The reaction [C5H14NSi]* + Hf(MeCp)2Me(OMe) → Me* + [C5H14NSi]Hf(MeCp)2(OMe)* (Hf(MeCp)2Me(OMe) = methoxo(methyl)bis(methylcyclopentadienyl)hafnium) at a full inhibitor layer of (dimethylamino)trimethylsilane (bound by SiMe3(NMe2) → SiC5H14N* + ½ H2; 1.9 per nm²) on Ru (0001), bare (1.57 nm² cell) was studied in r²SCAN+rVV10 (remark: not checked against measurements; from a constrained structure, not a true saddle), where its saddle-point energy relative to the isolated reactants equals 1.86 eV and its activation energy Ea referenced to the adsorbed state equals 2.55 eV. The reaction O-[C3H9Si]* + Ru(EtCp)2 → O-Ru(EtCp)* + [C3H9Si]EtCp (Ru(EtCp)2 = bis(ethylcyclopentadienyl)ruthenium) at a full inhibitor layer of hexamethyldisilazane (bound by SiMe3(NHSiMe3) + H* → SiC3H9* + SiC3H11N; 2.8 per nm²), less one molecule per cell, on amorphous SiO₂ with 4.1 OH/nm² (1.45 nm² cell) was studied in ωB97M-V//r²SCAN+rVV10 (remark: not checked against measurements; a higher saddle may lie on the way; from a constrained structure, not a true saddle; one patch of a glass that a learned potential made; the slab has a lower form), where its saddle-point energy relative to the isolated reactants equals 2.96 eV and its activation energy Ea referenced to the adsorbed state equals 3.80 eV. The reaction N-H* + RuO4 → N-RuO3(OH)* on amorphous Si3N4 with 4.3 NH2 and 4.3 NH per nm² (1.16 nm² cell) was studied in rev-vdW-DF2//r²SCAN+rVV10 (remark: r2SCAN+rVV10 missed its lab check on barriers; a lower path may exist; a spin crossing wasn't calculated; its edge-sharing tetrahedra may be unusually reactive; one patch of a glass that a learned potential made; the slab has a lower form), where its saddle-point energy relative to the isolated reactants equals 0.48 eV. Within optB88-vdW//r²SCAN+rVV10, the reaction [C5H14NSi]* + Hf(MeCp)2Me(OMe) → Me* + [C5H14NSi]Hf(MeCp)2(OMe)* (Hf(MeCp)2Me(OMe) = methoxo(methyl)bis(methylcyclopentadienyl)hafnium) at a full inhibitor layer of (dimethylamino)trimethylsilane (bound by SiMe3(NMe2) → SiC5H14N* + ½ H2; 2.0 per nm²) on W (110), bare (1.48 nm² cell) (remark: not checked against measurements; from a constrained structure, not a true saddle) is found to have a saddle-point energy relative to the isolated reactants of 1.53 eV and an activation energy Ea referenced to the adsorbed state of 2.31 eV. The reaction RuO4 → RuO3* + O* at a full inhibitor layer of aniline (bound by aniline → C6H6N* + ½ H2; 5.4 per nm²), less one molecule per cell, on bare Cu(111) (1.48 nm² cell) was studied in optB88-vdW//r²SCAN+rVV10 (remark: not checked against measurements; from a constrained structure, not a true saddle; the top may be a constrained point on the way into the layer), where its saddle-point energy relative to the isolated reactants equals 0.39 eV and its ETS(inhibited) − ETS(uninhibited), each at its best site equals 2.29 eV. Within optB88-vdW//r²SCAN+rVV10, the reaction Mo(CO)6 → Mo(CO)5* + CO at a full inhibitor layer of (dimethylamino)dimethyl(octyl)silane (bound by SiMe2(nOct)(NMe2) + H* → SiC10H23* + C2H7N; 2.7 per nm²), less one molecule per cell, on amorphous Al2O3 with 7.2 OH per nm² (1.11 nm² cell) (remark: not checked against measurements; an unconfirmed saddle; one patch of a glass that a learned potential made; the slab has a lower form) is found to have a saddle-point energy relative to the isolated reactants of 1.01 eV and an activation energy Ea referenced to the adsorbed state of 1.76 eV. Within HSE06-D3(BJ)//r²SCAN+rVV10, the reaction O-H* + ZrCl4 → O-ZrCl3* + HCl (first ligand exchange) on hydroxylated monoclinic HfO2(-111), with 2.3 terminal OH and 2.3 bridging OH per nm² (1.31 nm² cell) (remark: r2SCAN+rVV10 missed its lab check on barriers; a lower path may exist) is found to have an energy of the transition state above the separated reactants of -2.11 eV and a reverse activation energy from an intermediate of 1.07 eV.